Compound	System	Functional	Remark	Result
C2H5* → CH3CH* + H* on Ir(100)	-	rev-vdW-DF2	not checked against measurements	reaction energy (each species adsorbed separately) -0.49 eV
hydroxylated (101) surface of α-cristobalite SiO2, 4.9 OH nm⁻², all single silanols	reaction O-InMe(dmp)* + O3 → O-In(dmp)(OOOMe)* (oxidant's insertion; following O-H* + InMe2(dmp) → O-InMe(dmp)* + CH4; the grafted In is bonded to one O of the surface; dmp = 3-dimethylaminopropyl), 1.63 nm² cell	HSE06-D3(BJ)//r2SCAN+rVV10	not checked against measurements	reaction energy (from the separated reactants to the product) -2.98 eV
the reaction AlH2(iPr-amd)* → AlH(iPr-amd)* + H* on Al-terminated NiAl(100)	iPr-amd: N,N'-diisopropylacetamidinate	rev-vdW-DF2	this method puts whole depositions too far uphill	reaction energy (each species adsorbed separately) -0.15 eV
the reaction Hf(NH3)Br2* → HfBr2* + NH3* on Hf/N-terminated HfN(100)	-	RPBE//rev-vdW-DF2	this method puts whole depositions too far uphill	reaction energy (each species adsorbed separately) 0.04 eV
reaction Al(Me-amd)Cl* → AlCl* + Me-amd* on Al-terminated Ni2Al3(10-11)	Me-amd: N,N'-dimethylacetamidinate	RPBE//rev-vdW-DF2	this method puts whole depositions too far uphill	reaction energy (each species adsorbed separately) -0.53 eV
reaction Cu(acac)2* → Cu(acac)* + acac* on Al/Cu-terminated η2-CuAl(001) (axes b < c < a)	acac: acetylacetonate	rev-vdW-DF2	this method puts whole depositions too far uphill	reaction energy (each species adsorbed separately) -1.12 eV
the reaction Si2H6* → SiH3SiH2* + H* on Rh(211) precovered with 1.7 acac per nm²	1.78 nm² cell, acac: acetylacetonate	RPBE//rev-vdW-DF2	not checked against measurements; it may split as it lands	reaction energy (each species adsorbed separately) -1.61 eV
reaction Al(iPr-amd)(C2H5)* → Al(C2H5)* + iPr-amd* on Al/Cu-terminated θ-CuAl2(101)	iPr-amd: N,N'-diisopropylacetamidinate	r2SCAN+rVV10//rev-vdW-DF2	this method puts whole depositions too far uphill	reaction energy (each species adsorbed separately) 0.39 eV